Calculated properties

formula, symmetry, method, remark, result
CaAuAsO4, Cmcm, r2SCAN, -, maximum eigenvalue of the hole effective-mass tensor 4.52 m₀; splitting between the top two valence bands at the VBM 0.03 eV; smallest splitting between the lowest and next conduction bands near the conduction band minimum 2.03 eV; closest approach in energy of the top valence band to the next lower band around the VBM 0.00 eV; energy separation between the CBM and the opposite-spin conduction band edge 0.00 eV; splitting between the spin-up and spin-down valence band maxima 0.00 eV
RbYH4, "R-3m, No. 166", r2SCAN, -, formation energy -0.44 eV per atom
NaPdH2, "P4/mmm, No. 123", r2SCAN, -, mass per unit volume 5.06 g cm⁻³; decomposition energy ΔE_d (compound minus competing phases) -10 meV/atom; crystal binding energy relative to isolated atoms 2.77 eV per atom; total density of states (TDOS) at E_F 0.13 per eV per atom
Nd3AgSiS7, P63, HSE06, 4f levels left out, calculated bandgap energy 2.59 eV
LiMgGaTeO6, "R3, No. 146", HSE06, -, calculated bandgap energy 4.19 eV
Sb3AsO6, "P1, No. 1", HSE06, -, calculated bandgap energy 4.20 eV
Ba4Ge, "Pm-3m, No. 221", r2SCAN, -, spectral width of the transparent region above the lowest plasmon frequency 0.00 eV; hyperbolic window width ΔE 0.00 eV; C* value in CIELAB colour space 1; color coordinate L* 75; red–green coordinate a* 0.00; yellowness (b*) 1
NbNi2Si2, "I4/mmm, No. 139", PBE, -, average volume per atom 13.1 Å^3/atom
Sc2RuHg, "P4/mmm, No. 123", r2SCAN, -, average volume per atom 18.9 Å^3/atom
CaY2Co, R3m, r2SCAN, -, average volume per atom 30.0 Å^3/atom
Ba2Rh3Ir, "R-3m, No. 166", r²SCAN+rVV10, -, mass per unit volume 10.75 g cm⁻³; crystal binding energy relative to isolated atoms 5.07 eV per atom; total density of states (TDOS) at E_F 0.818 per eV per atom
Ba3In2N4, "Pnna, No. 52", DD-RSH-CAM with spin-orbit coupling, -, "calculated DD-RSH-CAM direct–fundamental gap difference E_g,dir − E_g 0.07 eV"
Li2TiH6, "P-62m, No. 189", r2SCAN, -, mass per unit volume 1.82 g cm⁻³; decomposition energy ΔE_d (compound minus competing phases) -13 meV/atom; crystal binding energy relative to isolated atoms 2.83 eV per atom
monoclinic MoO2, P21/c, r2SCAN, -, hyperbolic window width ΔE 0.00 eV; C* value in CIELAB colour space 26; color coordinate L* 56; red–green coordinate a* 23; yellowness (b*) 12; minimum plasma frequency over polarization directions 1.79 eV
RbSnF3, "Pmmn, No. 59", "an independent-particle absorption spectrum (r²SCAN+rVV10, shifted to HSE06's gap)", on HSE06's gap, Abbe's number 21.9; optical absorption coefficient α at 240 nm 53.15 per μm
MoGaB, "Cmcm, No. 63", r2SCAN, -, formation energy -0.32 eV per atom